DFT results

formula  symmetry  system  functional  remark  result
ordered Hg0.5Zn0.5S0.5Se0.5  R3m  -  LDA  doubtful: the gap is so narrow that the bands may be inverted  hole effective mass (harmonic mean over directions) 0.085 m_e
Sn3Ge6Se2S4Te3  Cm  -  LDA  doubtful  hole effective mass (harmonic mean over directions) 0.156 m_e
MoSeTe  R3m  2D form, 2 layers thick  LDA  -  hole effective mass (harmonic mean over directions) 1.557 m_e
ordered Sn0.5Si0.5O2  Pc  -  PBE  doubtful  hole effective mass (harmonic mean over directions) 4.831 m_e
ordered Sn0.5Ge0.5Se  P2_1/m  2D form, 2 layers thick  LDA  -  hole effective mass (harmonic mean over directions) 0.233 m_e
CuLiS  P4_2/mmc  -  r²SCAN  -  hole effective mass (harmonic mean over directions) 0.350 m_e; modulus of rigidity (Hill average) 38.23 GPa; isotropic Young's modulus in the Voigt–Reuss–Hill (VRH) scheme 97.50 GPa; elastic constant C11 121.6 GPa; elastic constant C12 41.90 GPa
La8O4Se3S5  P1  -  PBE+D3(BJ)  doubtful  hole effective mass (harmonic mean over directions) 0.829 m_e
ordered In0.4Al0.6As  C2  -  LDA  -  hole effective mass (harmonic mean over directions) 0.160 m_e